Calculations on AlGaPAs (No. 42) with DFT-PBEsol yield a formation energy of -0.4 eV per atom.
Calculations on HfNiSi (F-43m) with PET-OMat-S (machine-learned potential) yield a formation energy of -0.8 eV per atom.
With DFT-PBEsol, we obtain for a free-standing 2D crystal of thallium monoiodide a formation energy of -0.7 eV per atom.
With PET-OMAD-S (machine-learned potential), we obtain for HfZrTi2S8 (No. 12) a formation energy of -1.5 eV per atom.
Calculations on RhCu (No. 166) with PET-OMat-S (machine-learned potential) yield a formation energy of 0.1 eV per atom.
With optB88-vdW, we obtain for BaAuInAs2 (No. 156) a formation energy of -0.6 eV per atom.
With DFT (LDA), we obtain for HfTa3Si4 (No. 6) a formation energy of -0.6 eV per atom.
With PET-MAD-S 1.6 (machine-learned potential), we obtain for In2Al5As7 (No. 119) a formation energy of -0.5 eV per atom.
Calculations on Sr2ZrSnO6 (C2/m) with r2SCAN+rVV10 (remark: doubtful: it includes the strain energy of another functional's geometry) yield a formation energy of -3.2 eV per atom.
Calculations on TaHfSe4 (No. 10) with AM05 (remark: doubtful: it includes the strain energy of another functional's geometry) yield a formation energy of -1.0 eV per atom.
Calculations on Ge2Sb2O5 (P-3m1) with SevenNet-0 (machine-learned potential) (remark: doubtful: it includes the strain energy of another functional's geometry) yield a formation energy of -0.8 eV per atom.
Calculations on a free-standing 2D crystal of Nb2W2MoS10 with DFT-r2SCAN yield a formation energy of -1.0 eV per atom.
Calculations on ZnLa2O4 (No. 139) with DFT-PBE (remark: doubtful: it includes the strain energy of another functional's geometry) yield a formation energy of -2.7 eV per atom.
Calculations on KBiHf2O6 (No. 121) with MACE-MPA-0 (machine-learned potential) yield a formation energy of -2.8 eV per atom.
Calculations on SnPbS2 (No. 227) with MACE-MPA-0 (machine-learned potential) yield a formation energy of -0.5 eV per atom.
With PW91, we obtain for ferroelectric LiNbO3 (R3c) a formation energy of -2.7 eV per atom. When it is measured, the formation enthalpy is -1338 kJ/mol.
Calculations on phosphoric anhydride (No. 43) with DFT-PBEsol yield a formation energy of -2.1 eV per atom. Experiment gives it a formation enthalpy of -3096 kJ/mol for P4O10 (orthorhombic, 298 K).
Calculations on Hf3ZrC3O (No. 47) with MACE-MPA-0 (machine-learned potential) yield a formation energy of -1.5 eV per atom.
With PBE+rVV10L, we obtain for SnCdO2 (P21/m) (remark: doubtful: it includes the strain energy of another functional's geometry) a formation energy of -1.1 eV per atom.
Calculations on Ba2SnTiO6 (No. 123) with SevenNet-l3i5 (machine-learned potential) yield a formation energy of -2.6 eV per atom.
With rev-vdW-DF2, we obtain for SnGeSeTe (No. 31) a formation energy of -0.3 eV per atom.
Calculations on LiMg2Hg (No. 225) with DFT-PBE yield a formation energy of -0.3 eV per atom.
Calculations on InB2N2Sb (No. 8) with DFT-r2SCAN (remark: doubtful: it includes the strain energy of another functional's geometry) yield a formation energy of -0.2 eV per atom.
Calculations on GePbCSn (P3m1) with r2SCAN+rVV10 (remark: doubtful: it includes the strain energy of another functional's geometry) yield a formation energy of 0.8 eV per atom.